{"compound": "baddeleyite-type hafnium dioxide", "system": "B dopant on a Hf site (B_Hf), charge 0, spin 1/2, about C1 symmetry, nucleus: Hf with 7 O at 2.03 to 2.25 Å, 4.22 Å from the atom with the most spin", "method": "r2SCAN on HSE06 geometries", "remark": "the isotropic part lacks core polarization", "¹⁷⁷Hf isotropic hyperfine parameter a_iso [MHz]": 29.2, "¹⁷⁷Hf dipolar HFC A_dip (A∥ = A_iso + 2A_dip) [MHz]": 5.20}
{"compound": "hafnon (hafnium orthosilicate)", "system": "Si monovacancy (V_Si), charge -3, spin 1/2, about Cs symmetry, nucleus: Hf with 8 O at 2.05 to 2.26 Å, 2.05 Å from the atom with the most spin", "method": "r2SCAN on HSE06 geometries", "remark": "this charge is never the stable one; the isotropic part lacks core polarization", "¹⁷⁷Hf isotropic hyperfine parameter a_iso [MHz]": -8.94, "¹⁷⁷Hf dipolar HFC A_dip (A∥ = A_iso + 2A_dip) [MHz]": 2.46}
{"compound": "ordered Hf0.5Zr0.5O2", "space_group": "Pc", "system": "C dopant on an O site (C_O), polar orthorhombic phase, Hf and Zr in alternate (001) planes, charge +3, spin 1/2, on the O site with 2 Hf and 2 Zr at a mean 2.19 Å, about C1 symmetry, nucleus: Hf with 7 O at 2.03 to 2.25 Å, 3.2 Å from the atom with the most spin", "method": "r2SCAN on HSE06 geometries", "remark": "the isotropic part lacks core polarization", "¹⁷⁷Hf isotropic hyperfine parameter a_iso [MHz]": 31.4, "¹⁷⁷Hf dipolar HFC A_dip (A∥ = A_iso + 2A_dip) [MHz]": 1.78}
{"compound": "diamond cubic Si", "space_group": "Fd-3m", "system": "interstitial Hf, charge +2, spin 1, about C3v symmetry, nucleus: Hf with 10 Si at 2.52 to 2.85 Å, part of the defect and with the most spin", "method": "DD-PBE0 on HSE06 geometries", "remark": "hardly checked against measurements for such a metal; the ground state is unsure; the orbital term is left out, and may be large; the isotropic part lacks core polarization", "¹⁷⁷Hf isotropic hyperfine parameter a_iso [MHz]": 1.04, "¹⁷⁷Hf dipolar HFC A_dip (A∥ = A_iso + 2A_dip) [MHz]": -1.98}